Calculated properties

[r2SCAN meta-GGA] Bi₂CaO₆ (space group P3̄1m), temperature: 300, carriers: electrons, doping: 19: AMSET-calculated n-type mobility at 300 K along the axis with the second-highest mobility = 83 cm²/Vs, Fröhlich scattering fraction for electrons in the impurity-free crystal at 300 K = 97 %, polar optical phonon scattering rate of electrons in the pure crystal at 300 K = 55.7 per ps, μn from AMSET at 300 K and 10¹⁹ electrons/cm³ = 76 cm²/Vs, electrical conductivity at an electron concentration of 10¹⁹ cm⁻³ and 300 K (AMSET) = 122 S/cm, AMSET power factor at 300 K and optimal electron doping along the most favourable axis = 4.0 μW/(cm K²)
[r2SCAN meta-GGA] zincblende magnesium selenide (space group F4̄3m), temperature: 300, carriers: electrons, doping: 19: AMSET-calculated n-type mobility at 300 K along the axis with the second-highest mobility = 198 cm²/Vs, Fröhlich scattering fraction for electrons in the impurity-free crystal at 300 K = 90 %, polar optical phonon scattering rate of electrons in the pure crystal at 300 K = 36.0 per ps, μn from AMSET at 300 K and 10¹⁹ electrons/cm³ = 159 cm²/Vs, electrical conductivity at an electron concentration of 10¹⁹ cm⁻³ and 300 K (AMSET) = 255 S/cm, AMSET power factor at 300 K and optimal electron doping along the most favourable axis = 4.3 μW/(cm K²)
[r2SCAN meta-GGA] Ca4Al6O13 (space group I-43m), temperature: 300, carriers: electrons, doping: 19: AMSET-calculated n-type mobility at 300 K along the axis with the second-highest mobility = 33 cm²/Vs, Fröhlich scattering fraction for electrons in the impurity-free crystal at 300 K = 93 %, polar optical phonon scattering rate of electrons in the pure crystal at 300 K = 103.3 per ps, μn from AMSET at 300 K and 10¹⁹ electrons/cm³ = 42 cm²/Vs, electrical conductivity at an electron concentration of 10¹⁹ cm⁻³ and 300 K (AMSET) = 67 S/cm, AMSET power factor at 300 K and optimal electron doping along the most favourable axis = 2.9 μW/(cm K²)